Calculated properties

| compound | space group | theory | remark | calculated bandgap energy [eV] |
|---|---|---|---|---|
| VNiCl4I2 | C2/m, No. 12 | HSE06 | doubtful | 0.85 |